DFT (r2SCAN) predicts that IrRhMg$_{2}$ (space group Cm, no. 8) has a V$_{zz}$(Rh) of 1.52 ×10²¹ V/m², an asymmetry parameter η of the Rh EFG tensor of 0.45, a V$_{zz}$(Ir) of -10.5 ×10²¹ V/m², an asymmetry parameter η of the Ir EFG tensor of 0.25, a magnitude of C$_{Q}$(Ir) of 207 MHz and a highest NQR transition frequency for Ir of 105 MHz.